Simulation summary

Q: What does r2SCAN on r2SCAN+rVV10 geometries give for an Al atom (in C2H6Al; bonded to 2 C, and to 2 O of the surface) of the adsorbed product of the step O-SiMe3* + Al2Me6 → O-Al2Me5* + SiMe4 (earlier: SiMe3(NMe2) binds at O-H and loses NMe2 as HNMe2) on hydroxylated α-Al2O3(0001), with 15.3 bridging OH per nm² (coverage 0.73 per nm²) (remark: the product may have lower forms)?
A: The atoms-in-molecules (AIM) charge on Al in the ground state is 2.38 e, the final-state partial charge on Al from Bader analysis, including the charge of the core hole is 2.58 e and the change in adsorbate Bader electron population from the ground state to the core-hole state (overestimates electron transfer) is 0.27.